Compound	Symmetry	System	Method	Result
hexagonal Pt3 Ti5	P6_3/mcm	(0001)-oriented surface	DFT-r2SCAN	work function Φ 3.8 eV
MgTi(BO3)2	R-3	temperature: 300	Boltzmann equation in r2SCAN+U	directionally averaged κL at 300 K (BTE, r2SCAN+U) 13.63 W/m-K; r2SCAN+U BTE phonon thermal conductivity κph in the direction of poorest heat conduction at 300 K 10.20 W/m-K; r2SCAN+U Boltzmann-transport phonon thermal conductivity anisotropy factor (highest/lowest direction) at T = 300 K 1.51; mean phonon Γ/ω at 300 K (r2SCAN+U BTE) 0.95 %; proportion of κ_lat due to intermode phonon tunnelling at 300 K (Boltzmann transport, r²SCAN+U) 2.48 %
hexagonal In1 Na3 Pt1	P-6m2	-	DFT-r2SCAN	compression modulus 28 GPa
Li7CN2	P4/mmm	-	DFT-r2SCAN	rigidity modulus 8 GPa; modulus of elasticity 20 GPa